Relaxed structures from a DFT study of these cases:
- the Cu-N pair (Cu on Rh's site and interstitial N) in Rh (Fm-3m); 108-site supercell
- Cu on Rh's site in Rh (Fm-3m); 108-site supercell
- interstitial N in Rh (Fm-3m); 108-site supercell

They can include metastable forms, forms that only their symmetry keeps from distorting, and reference structures, such as a clean host or a free molecule. Many lattices were held, and may come from another functional. Learned potentials proposed many of the starting structures, and made any amorphous part.

A supercell with Cu in place of Rh and interstitial N (1 Cu, 1 N and 107 Rh atoms), relaxed in r2SCAN:
109
Lattice="0 -11.4155 0 -11.4155 0 0 0 0 -11.4155" pbc="T T T"
Cu 0 -9.615 -9.513
Rh -7.61 -9.532 -9.513
Rh -3.806 -9.532 -9.513
Rh -9.419 -7.626 -9.513
Rh -5.708 -7.613 -9.513
Rh -1.996 -7.626 -9.513
N 0 -7.586 -9.513
Rh -7.599 -5.692 -9.513
Rh -3.816 -5.692 -9.513
Rh 0 -5.616 -9.513
Rh -9.502 -3.797 -9.513
Rh -5.708 -3.799 -9.513
Rh -1.914 -3.797 -9.513
Rh -7.61 -1.903 -9.513
Rh -3.806 -1.903 -9.513
Rh 0 -1.894 -9.513
Rh -9.51 -0.007 -9.513
Rh -5.708 0 -9.513
Rh -1.905 -0.007 -9.513
Rh -9.491 -9.546 -7.588
Rh -5.708 -9.519 -7.606
Rh -1.925 -9.546 -7.588
Rh -7.606 -7.61 -7.603
Rh -3.81 -7.61 -7.603
Rh -9.481 -5.678 -7.579
Rh -5.708 -5.705 -7.606
Rh -1.934 -5.678 -7.579
Rh -7.602 -3.799 -7.608
Rh -3.813 -3.799 -7.608
Rh 0 -3.797 -7.599
Rh -9.508 -1.899 -7.606
Rh -5.708 -1.904 -7.609
Rh -1.907 -1.899 -7.606
Rh -7.606 -0.006 -7.608
Rh -3.81 -0.006 -7.608
Rh 0 -0.007 -7.608
Rh 0 -7.626 -7.517
Rh -7.602 -9.515 -5.699
Rh -3.814 -9.515 -5.699
Rh 0 -9.532 -5.707
Rh -9.506 -7.61 -5.703
Rh -5.708 -7.611 -5.711
Rh -1.909 -7.61 -5.703
Rh -7.603 -5.708 -5.7
Rh -3.813 -5.708 -5.7
Rh 0 -5.692 -5.696
Rh -9.51 -3.799 -5.7
Rh -5.708 -3.803 -5.704
Rh -1.905 -3.799 -5.7
Rh -7.609 -1.903 -5.706
Rh -3.807 -1.903 -5.706
Rh 0 -1.903 -5.707
Rh -9.511 -0.006 -5.703
Rh -5.708 -0.005 -5.703
Rh -1.905 -0.006 -5.703
Rh -9.509 -9.519 -3.805
Rh -5.708 -9.51 -3.805
Rh -1.907 -9.519 -3.805
Rh -7.613 -7.611 -3.805
Rh -3.802 -7.611 -3.805
Rh 0 -7.613 -3.805
Rh -9.509 -5.705 -3.805
Rh -5.708 -5.71 -3.805
Rh -1.907 -5.705 -3.805
Rh -7.607 -3.803 -3.805
Rh -3.809 -3.803 -3.805
Rh 0 -3.799 -3.805
Rh -9.512 -1.904 -3.805
Rh -5.708 -1.905 -3.805
Rh -1.904 -1.904 -3.805
Rh -7.606 -0.005 -3.805
Rh -3.81 -0.005 -3.805
Rh 0 0 -3.805
Rh -7.602 -9.515 -1.911
Rh -3.814 -9.515 -1.911
Rh 0 -9.532 -1.903
Rh -9.506 -7.61 -1.907
Rh -5.708 -7.611 -1.9
Rh -1.909 -7.61 -1.907
Rh -7.603 -5.708 -1.91
Rh -3.813 -5.708 -1.91
Rh 0 -5.692 -1.914
Rh -9.51 -3.799 -1.911
Rh -5.708 -3.803 -1.906
Rh -1.905 -3.799 -1.911
Rh -7.609 -1.903 -1.904
Rh -3.807 -1.903 -1.904
Rh 0 -1.903 -1.903
Rh -9.511 -0.006 -1.907
Rh -5.708 -0.005 -1.907
Rh -1.905 -0.006 -1.907
Rh 0 -7.626 -0.093
Rh -9.491 -9.546 -0.022
Rh -5.708 -9.519 -0.004
Rh -1.925 -9.546 -0.022
Rh -7.606 -7.61 -0.007
Rh -3.81 -7.61 -0.007
Rh -9.481 -5.678 -0.031
Rh -5.708 -5.705 -0.004
Rh -1.934 -5.678 -0.031
Rh -7.602 -3.799 -0.003
Rh -3.813 -3.799 -0.003
Rh 0 -3.797 -0.011
Rh -9.508 -1.899 -0.005
Rh -5.708 -1.904 -0.001
Rh -1.907 -1.899 -0.005
Rh -7.606 -0.006 -0.002
Rh -3.81 -0.006 -0.002
Rh 0 -0.007 -0.003

A supercell with Cu in place of Rh and interstitial N (1 Cu, 1 N and 107 Rh atoms), relaxed in r2SCAN:
109
Lattice="0 -11.4155 0 -11.4155 0 0 0 0 -11.4155" pbc="T T T"
Rh -9.514 -9.512 -11.414
Rh 0.001 -7.612 -11.414
Rh -1.889 -11.401 -9.616
Rh -9.504 -11.414 -9.528
Rh -5.717 -11.414 -9.525
Cu -11.394 -9.492 -9.534
Rh -7.619 -9.507 -9.519
Rh -3.829 -9.48 -9.546
Rh -9.514 -7.612 -9.514
Rh -5.715 -7.603 -9.515
Rh -1.901 -7.601 -9.528
Rh -11.41 -5.716 -9.519
Rh -7.611 -5.709 -9.512
Rh -3.809 -5.707 -9.519
Rh -9.506 -3.813 -9.515
Rh -5.719 -3.816 -9.514
Rh -1.901 -3.814 -9.525
Rh -11.382 -1.927 -9.546
Rh -7.61 -1.906 -9.519
Rh -3.837 -1.935 -9.545
Rh -11.313 -11.401 -7.624
N -1.896 -11.409 -7.617
Rh -9.504 -9.498 -7.612
Rh -5.717 -9.501 -7.612
Rh -1.889 -9.41 -7.624
Rh -11.401 -7.601 -7.612
Rh -7.611 -7.611 -7.611
Rh -3.815 -7.604 -7.61
Rh -9.513 -5.709 -7.611
Rh -5.706 -5.707 -7.609
Rh -1.904 -5.709 -7.609
Rh -11.403 -3.814 -7.612
Rh -7.61 -3.804 -7.609
Rh -3.817 -3.812 -7.611
Rh -1.902 -2.003 -7.611
Rh -9.507 -1.912 -7.61
Rh -5.715 -1.915 -7.611
Rh -7.612 -0.001 -7.609
Rh -3.906 0.001 -7.611
Rh -11.382 -9.48 -5.684
Rh -7.61 -9.507 -5.704
Rh -3.837 -9.48 -5.676
Rh -9.503 -7.601 -5.706
Rh -5.715 -7.601 -5.704
Rh -1.903 -7.604 -5.698
Rh -11.409 -5.707 -5.704
Rh -7.611 -5.708 -5.711
Rh -3.809 -5.708 -5.704
Rh -9.504 -3.812 -5.704
Rh -5.715 -3.813 -5.706
Rh -1.902 -3.812 -5.696
Rh -11.383 -1.935 -5.676
Rh -7.61 -1.906 -5.704
Rh -3.835 -1.933 -5.677
Rh -9.507 -0.001 -5.698
Rh -5.715 0.001 -5.696
Rh -1.902 0.001 -5.607
Rh -11.403 -11.414 -3.796
Rh -9.506 -9.511 -3.798
Rh -5.719 -9.512 -3.794
Rh -1.901 -9.501 -3.796
Rh -11.413 -7.603 -3.798
Rh -7.609 -7.605 -3.801
Rh -3.809 -7.601 -3.798
Rh -9.508 -5.707 -3.801
Rh -5.711 -5.706 -3.802
Rh -1.904 -5.707 -3.807
Rh -11.414 -3.816 -3.794
Rh -7.608 -3.808 -3.802
Rh -3.807 -3.813 -3.798
Rh -9.504 -1.907 -3.798
Rh -5.715 -1.905 -3.798
Rh -1.902 -1.915 -3.798
Rh -7.61 -0.001 -3.807
Rh -3.817 0.001 -3.798
Rh -11.41 -9.507 -1.894
Rh -7.611 -9.514 -1.902
Rh -3.809 -9.507 -1.903
Rh -9.511 -7.608 -1.899
Rh -5.712 -7.605 -1.904
Rh -1.902 -7.611 -1.902
Rh -7.613 -5.71 -1.9
Rh -3.802 -5.708 -1.902
Rh -0.001 -5.709 -1.902
Rh -9.508 -3.809 -1.904
Rh -5.711 -3.808 -1.904
Rh -1.904 -3.804 -1.903
Rh -11.409 -1.906 -1.903
Rh -7.611 -1.9 -1.902
Rh -3.809 -1.906 -1.903
Rh -9.513 0 -1.902
Rh -5.706 -0.001 -1.903
Rh -1.904 -0.001 -1.901
Rh -11.401 -11.414 -0.009
Rh -5.715 -9.511 -0.007
Rh -1.901 -9.498 -0.009
Rh -7.614 -7.608 -0.002
Rh -3.807 -7.601 -0.01
Rh -9.511 -5.712 -0.002
Rh -5.712 -5.707 -0.005
Rh -1.902 -5.709 0
Rh -11.413 -3.813 -0.007
Rh -7.609 -3.809 -0.005
Rh -3.809 -3.812 -0.009
Rh -9.503 -1.904 -0.01
Rh -5.715 -1.907 -0.009
Rh -1.903 -1.912 -0.006
Rh -7.611 0 0
Rh -3.815 -0.001 -0.006

A supercell with Cu in place of Rh and interstitial N (1 Cu, 1 N and 107 Rh atoms), relaxed in r2SCAN:
109
Lattice="0 -11.4155 0 -11.4155 0 0 0 0 -11.4155" pbc="T T T"
Rh -9.484 -9.545 -11.377
Rh -5.708 -9.518 -11.408
Rh -1.931 -9.545 -11.377
Rh -7.605 -7.609 -11.403
Rh -3.811 -7.609 -11.403
Rh -9.484 -5.679 -11.386
Rh -5.708 -5.701 -11.411
Rh -1.931 -5.679 -11.386
Rh -7.602 -3.798 -11.414
Rh -3.814 -3.798 -11.414
Rh 0 -3.795 -11.402
Rh -9.507 -1.901 -11.411
Rh -1.908 -1.901 -11.411
Rh -7.603 -0.009 -11.414
Rh -3.813 -0.009 -11.414
Rh 0 -0.002 -11.396
Rh 0 -7.636 -11.293
Rh -7.61 -9.516 -9.504
Rh -3.806 -9.516 -9.504
Cu 0 -9.533 -9.492
Rh -9.504 -7.617 -9.505
Rh -5.708 -7.611 -9.513
Rh -1.911 -7.617 -9.505
Rh -7.603 -5.707 -9.504
Rh -3.812 -5.707 -9.504
Rh 0 -5.704 -9.505
Rh -9.512 -3.798 -9.506
Rh -5.708 -3.802 -9.511
Rh -1.904 -3.798 -9.506
Rh -7.608 -1.902 -9.509
Rh -3.808 -1.902 -9.509
Rh 0 -1.894 -9.513
Rh -9.514 -0.005 -9.506
Rh -5.708 -0.003 -9.509
Rh -1.902 -0.005 -9.506
Rh 0 -11.41 -7.616
Rh -9.512 -9.517 -7.617
Rh -5.708 -9.511 -7.611
Rh -1.903 -9.517 -7.617
Rh -7.612 -7.61 -7.609
Rh -3.804 -7.61 -7.609
Rh 0 -7.615 -7.617
Rh -9.508 -5.704 -7.61
Rh -5.708 -5.708 -7.609
Rh -1.908 -5.704 -7.61
Rh -7.606 -3.802 -7.61
Rh -3.81 -3.802 -7.61
Rh 0 -3.806 -7.613
Rh -9.515 -1.901 -7.611
Rh -5.708 -1.904 -7.61
Rh -1.901 -1.901 -7.611
Rh -7.608 -0.003 -7.61
Rh -3.808 -0.003 -7.61
Rh -7.605 -9.515 -5.716
Rh -3.811 -9.515 -5.716
Rh 0 -9.524 -5.725
Rh -9.503 -7.61 -5.718
Rh -5.708 -7.61 -5.706
Rh -1.912 -7.61 -5.718
Rh -7.604 -5.707 -5.716
Rh -3.812 -5.707 -5.716
Rh 0 -5.699 -5.718
Rh -9.51 -3.797 -5.715
Rh -5.708 -3.802 -5.709
Rh -1.906 -3.797 -5.715
Rh -7.608 -1.901 -5.713
Rh -3.808 -1.901 -5.713
Rh 0 -1.9 -5.71
Rh -9.511 -0.007 -5.718
Rh -5.708 -0.004 -5.71
Rh -1.905 -0.007 -5.718
Rh 0 -7.611 -3.902
Rh -9.483 -9.544 -3.836
Rh -5.708 -9.519 -3.81
Rh -1.933 -9.544 -3.836
Rh -7.601 -7.61 -3.816
Rh -3.815 -7.61 -3.816
Rh -9.482 -5.676 -3.836
Rh -5.708 -5.702 -3.81
Rh -1.933 -5.676 -3.836
Rh -7.603 -3.797 -3.808
Rh -3.813 -3.797 -3.808
Rh 0 -3.791 -3.824
Rh -9.507 -1.903 -3.811
Rh -5.708 -1.904 -3.804
Rh -1.909 -1.903 -3.811
Rh -7.602 -0.008 -3.807
Rh -3.814 -0.008 -3.807
Rh 0 -0.007 -3.817
Rh 0 -9.618 -1.895
Rh -7.601 -9.525 -1.901
Rh -3.814 -9.525 -1.901
Rh -9.412 -7.61 -1.9
Rh -5.708 -7.61 -1.903
Rh -2.004 -7.61 -1.9
N 0 -7.607 -1.881
Rh -7.603 -5.696 -1.902
Rh -3.813 -5.696 -1.902
Rh 0 -5.6 -1.904
Rh -9.501 -3.796 -1.905
Rh -5.708 -3.806 -1.904
Rh -1.914 -3.796 -1.905
Rh -7.612 -1.902 -1.902
Rh -3.804 -1.902 -1.902
Rh 0 -1.9 -1.901
Rh -9.502 -0.007 -1.9
Rh -5.708 0 -1.904
Rh -1.914 -0.007 -1.9
Rh -5.708 -1.905 -0.002
